A (101)-cut slab of Mg₂PdSn₂ (about 9 Å thick (on the ordered crystal's own axes), with In for the outermost Mg) was studied in r2SCAN, where its D(E) averaged from about 0.2 eV below to about 0.2 eV above EF equals 0.342 states/eV per atom. Within HSE06, CaMg₂Y₃ (P4/mmm) is found to have a D(E) averaged from about 0.2 eV below to about 0.2 eV above EF of 0.820 states/eV per atom.